Computed values

We ran GGA-PBEsol on Ge_In in In2PdHf (P4/mmm) (site fraction 1/16) and found that its density of states within about 0.4 eV of the Fermi level is 0.404 states/eV per atom.
When MgCd3Te4 (Pm-3m) is calculated with TM, the density of states within about 0.4 eV of the Fermi level is 0.391 states/eV per atom and the energy of mixing from CdTe and MgTe in the Fm-3m structure is 6.109 meV/atom.
When Au_Pd in NiPdFe3Mn (Pm) (site fraction 1/6) is calculated with r²SCAN, the density of states within about 0.4 eV of the Fermi level is 0.661 states/eV per atom and the spin polarisation near the Fermi level is -59.54 %.
When Al3Co5ZnSi6 (P31m) (two solute atoms far from each other) is calculated with HSE, the density of states within about 0.4 eV of the Fermi level is 0.135 states/eV per atom.
When CuNiCo2 (P3m1) is calculated with SCAN+rVV10, the density of states within about 0.4 eV of the Fermi level is 0.695 states/eV per atom, the spin polarisation near the Fermi level is -56.06 % and the largest spin moment on one atom is 1.830 μB.
We ran r²SCAN+SOC on Sc3YSi6Ge6 (Cm) and found that its density of states within about 0.4 eV of the Fermi level is 0.332 states/eV per atom.
When Pd_Rh in RhMoZrHf (P4mm) (site fraction 1/8) is calculated with GGA-PBEsol, the density of states within about 0.4 eV of the Fermi level is 0.767 states/eV per atom.
When Sb_As in Al2PAs (R-3m) (Sb doping level: 5.56%) is calculated with LDA, the density of states within about 0.4 eV of the Fermi level is 0.309 states/eV per atom.
When O_N in In2Zr6N (Fm-3m) (site fraction 1/4) is calculated with HSE12s, the density of states within about 0.4 eV of the Fermi level is 0.766 states/eV per atom.
When neutral V_Ir in Cu2NiIrSc4 (R-3m) (supercell size: 32 atoms) is calculated with HSE, the density of states within about 0.4 eV of the Fermi level is 0.521 states/eV per atom.
We ran r²SCAN on Hf_Nb (next to 8 Mn and 6 Nb) in RuMn2Nb3 (P4/mmm) (site fraction 1/12) and found that its density of states within about 0.4 eV of the Fermi level is 0.538 states/eV per atom.
When neutral Vac_Ti (13-fold site) in VTi6Sb2 (P-62m) (supercell size: 27 atoms) is calculated with r²SCAN, the density of states within about 0.4 eV of the Fermi level is 0.984 states/eV per atom.
We ran LDA on Sc2Ga5Al (Pbam) and found that its density of states within about 0.4 eV of the Fermi level is 0.378 states/eV per atom.
When As_Sn (next to 6 Nb and 6 Sn) in Nb3TiC2Sn2 (P3m1) (site fraction 1/8) is calculated with HSEsol, the density of states within about 0.4 eV of the Fermi level is 0.353 states/eV per atom.
We ran r²SCAN on NiCoTi2Si2 (Pmc21) and found that its density of states within about 0.4 eV of the Fermi level is 0.671 states/eV per atom.
When Ru_Ti in VTiMnSe4 (P1) (site fraction 1/4) is calculated with GGA-PBEsol, the density of states within about 0.4 eV of the Fermi level is 0.547 states/eV per atom, the net spin moment of the cell is 0.028 μB and the largest spin moment on one atom is 3.700 μB.
When W8PbTa7 (Amm2) (intermediate defect pair) is calculated with r²SCAN+SOC, the density of states within about 0.4 eV of the Fermi level is 0.663 states/eV per atom.
When RuPdAl2 (Cmmm) is calculated with SG4, the density of states within about 0.4 eV of the Fermi level is 0.244 states/eV per atom.
We ran OFR2 on Nb_V in Ir3V (Pm-3m) (site fraction 1/8) and found that its density of states within about 0.4 eV of the Fermi level is 0.598 states/eV per atom.
We ran r²SCAN on Li_Ga (4-fold site) in Ga3AgAu4Ba2 (P-4m2) (site fraction 1/12) and found that its density of states within about 0.4 eV of the Fermi level is 0.469 states/eV per atom.
When C14 Laves phase Tc2Sc (P63/mmc) is calculated with r²SCAN, the density of states within about 0.4 eV of the Fermi level is 0.850 states/eV per atom.
We ran GGA-PBEsol on Hf substituting for Ti in TiV5Sn2 (P-4m2) (1 in 4) and found that its density of states within about 0.4 eV of the Fermi level is 1.329 states/eV per atom.
We ran r²SCAN on Ni_Si (next to 2 Si and 6 Zr) in zirconium disilicide (C2/c) (site fraction 1/20) and found that its density of states within about 0.4 eV of the Fermi level is 0.269 states/eV per atom.
We ran GGA-PBEsol on neutral B_i in Cu3Zr (C2/m) (supercell size: 36 atoms) and found that its density of states within about 0.4 eV of the Fermi level is 0.800 states/eV per atom.